Simulation summary

[ωB97M(2)//PBE0-D3(BJ)] gas-phase reaction Nb3F15 → 3 NbF5 (remark: not checked against measurements): ΔH_diss(298 K) = 193.4 kJ mol⁻¹
[ωB97M-V//PBE0-D3(BJ)] gas-phase reaction [GaEtCl2]2 → 2 GaEtCl2: enthalpy of dissociation at 298 K = 107.4 kJ mol⁻¹, reaction Gibbs free energy at 298 K and 1 bar = 48 kJ mol⁻¹, reaction Gibbs free energy at 500 K and 1 bar = 6 kJ mol⁻¹, reaction Gibbs free energy at 700 K and 1 bar = -36 kJ mol⁻¹
[ωB97M-V//PBE0-D3(BJ)] the gas-phase reaction [Y(SiMe3)3]2 → 2 Y(SiMe3)3 (remark: not checked against measurements): enthalpy of dissociation at 298 K = 378.4 kJ mol⁻¹, reaction Gibbs free energy at 298 K and 1 bar = 296 kJ mol⁻¹, reaction Gibbs free energy at 500 K and 1 bar = 244 kJ mol⁻¹, reaction Gibbs free energy at 700 K and 1 bar = 195 kJ mol⁻¹
[PBE0-D3(BJ)] gas-phase reaction [BMe2F]2 → 2 BMe2F (remark: not checked against measurements; the dimer is a loose pair): enthalpy of dissociation at 298 K = 9.5 kJ mol⁻¹, ΔS(298 K, 1 bar) for the reaction = 127 J/(mol K)